Simulation summary

Q: What does r²SCAN+rVV10 give for a film of Ni(001) on SnO2(100) (rutile type)?
A: The equilibrium interface separation deq is 1.34 angstrom.

Task: estimate the r²SCAN+rVV10 result for a film of Nb(110) on Si-terminated RuSi(111) (caesium chloride type).
Answer: equilibrium interface separation deq 1.82 angstrom

Task: estimate the r²SCAN+rVV10 result for a film of Pd(001) on BaWO4(101) (scheelite type).
Answer: equilibrium interface separation deq 2.23 angstrom

Q: What does r²SCAN+rVV10 give for In(101) on LaAlO3(11−20) (rhombohedral perovskite structure)?
A: The equilibrium interface separation deq is 2.29 angstrom.

Q: What does r²SCAN+rVV10 give for a film of RuAl(110) on BN(0001) (layered boron nitride structure)?
A: The equilibrium interface separation deq is 2.26 angstrom.

Task: estimate the r²SCAN+rVV10 result for Ni(001) on ScN(001) (rock salt structure).
Answer: equilibrium interface separation deq 2.10 angstrom

Q: What does r²SCAN+rVV10 give for a film of TiN(001) on SiC(10−10) (4H structure)?
A: The equilibrium interface separation deq is 1.81 angstrom.

Task: estimate the r²SCAN+rVV10 result for a film of Co(0001) on B-terminated TiB2(0001) (aluminium diboride type).
Answer: equilibrium interface separation deq 1.66 angstrom

Task: estimate the r²SCAN+rVV10 result for a film of Ir(111) on GeO2(110) (rutile structure).
Answer: equilibrium interface separation deq 2.01 angstrom

Task: estimate the r²SCAN+rVV10 result for a film of Na(110) on YF3(010) (β-YF3 type).
Answer: equilibrium interface separation deq 2.23 angstrom

Q: What does r²SCAN+rVV10 give for a film of La(111) on CaF2(111) (fluorite type)?
A: The equilibrium interface separation deq is 2.53 angstrom.

Q: What does r²SCAN+rVV10 give for Cu(001) on ScN(001) (rock salt structure)?
A: The equilibrium interface separation deq is 2.32 angstrom.